DFT results

LAK on r²SCAN geometries predicts that an O atom (bonded to 3 In and 1 Zn; 2.93 Å from the defect) at an O vacancy (charge +2; the missing O was bonded to 3 In; nearest metals In at 2.3 Å, In at 2.4 Å, In at 2.5 Å, Zn at 3.2 Å and In at 3.4 Å) in amorphous In-Ga-Zn oxide (In:Ga:Zn = 2:1:2) (remark: such values missed their lab check; a learned potential made the glass; includes a lasting rearrangement of the glass; the sign means little, as η is near 1) has a ¹⁷O C_Q of -2.12 MHz. r²SCAN on HSE06 geometries gives the N-H pair (N_P–H_i) in zinc-blende indium phosphide [F-43m] (charge 0, spin 1/2, about C3v symmetry, nucleus: P with 4 In at 2.56 to 2.57 Å, 8.77 Å from the atom with the most spin, mean of 6 alike) (remark: the isotropic part lacks core polarization) a ³¹P Fermi contact hyperfine constant of 6.67 MHz and a dipolar ³¹P hyperfine coupling T (A∥ = A_iso + 2T) of 0.58 MHz. optB88-vdW//rev-vdW-DF2 predicts that the dissociation of adsorbed SiHBr3 into adsorbed SiHBr2 and Br on Si/Ti-terminated C54 TiSi2(131) (a < b < c setting) (remark: the same calculation in rev-vdW-DF2 missed its lab check; it probably has a faster way to split; further bonds break past the saddle) has an E_a from the adsorbed reactant of 0.02 eV and a TS energy vs. gas-phase reactant of -1.27 eV. r²SCAN on r²SCAN+rVV10 geometries gives an N atom (in C8H24N4Ta; bonded to 2 C and Ta; one of 2 alike) of reacted Ta(NMe2)5 (split into C8H24N4Ta (on Al and N) and C2H6N (on Al)) on clean (10-10) surface of AlN (θ = 0.59 nm⁻²) (remark: other products may be lower) an initial-state Bader charge of N (no core hole) of -1.25 e, a final-state Bader charge of N, including the core-hole charge of -1.19 e, an adsorbate Bader electron gain in the core-hole state (overstates charge transfer) of 0.31 and a CLS_max − CLS_min for N 1s over like atoms (initial state) of 0.09 eV. r²SCAN+rVV10 gives the reaction Si-C + CH3OH → Si-OCH3 + H-C of one molecule with one Si-C bond in organosilicate glass (SiCOH) with 25% of its bridges as Si-CH2-Si (Si32C16O48H32 model) (one representative site, d(Si–C) = 1.86 Å, attacked Si bound to 2 O + 2 C, leaving C to 2 H + 2 Si, ∠Si–C–X = 108°, 110°, 118°) (remark: this method missed its lab check on reaction energies; the glass is a bond-switching model) a net reaction energy E_rxn (reference: molecule in vacuum and empty glass matrix, negative values favorable) of -0.45 eV. HSE06 ΔSCF on r²SCAN geometries predicts that an In atom (with a share of the trapped electrons; neighbours O at 2.08, 2.16 and 2.55 Å; nearest metal Zn at 2.50 Å; 3.32 Å from the defect) at an O vacancy holding one H (charge -1; as H on metal; the missing O was bonded to 3 In and 1 Zn; nearest metals Zn at 1.7 Å, In at 1.9 Å, In at 2.7 Å, Zn at 3.1 Å and In at 3.2 Å) in amorphous 5:1:6 indium-gallium-zinc oxide (remark: not checked against measurements; a learned potential made the glass; metals trap two of the electrons, and in HSE06 such forms are almost never as stable as charge +1; without the cell's charged background, about 0.2 eV higher per unit of positive charge) has a ΔBE(In 3d) relative to the In mean in the defect-free film of -0.02 eV. r²SCAN-D4/SMD//B3LYP-D4 with no outer waters gives the conversion of [Zr(OH)2(H2O)6]²⁺ to [Zr(C3H3O4)(OH)(H2O)4]²⁺ in water with uptake of one C3H4O4 and loss of 3 H2O (ligand, in any protonation state: malonate) (remark: not checked against measurements, and ωB97M-V/SMD's mean absolute error on binding constants is 9.3 log units) a log K value for the reaction at 25 °C of 4.6. r²SCAN+rVV10//rev-vdW-DF2 predicts that the reaction SiHCl3* → SiCl3* + H* on Ru/Si-terminated CsCl-type RuSi(110) precovered with 14.4 Si per nm² (slab area 0.97 × 10⁻¹⁴ cm² per cell) (remark: the same calculation in rev-vdW-DF2 missed its lab check on clean surfaces' barriers; the surface itself rearranges) has an activation energy of the reverse reaction from the separately adsorbed products of 1.36 eV.